Q: What does DD-PBE0 on HSE06 geometries give for gallium-site indium paired with gallium-site zinc in beta-gallium sesquioxide (charge 0, spin 1/2, on the Ga site with 4 O at a mean 1.84 Å and the Ga site with 6 O at a mean 2.00 Å, about Cs symmetry)?
A: The integrated spin density summed over all Ga sites is -0.02 electrons, the integrated spin density summed over all In sites is 0.00 electrons, the integrated spin density summed over all O sites is 1.00 electrons and the integrated spin density summed over all Zn sites is 0.01 electrons.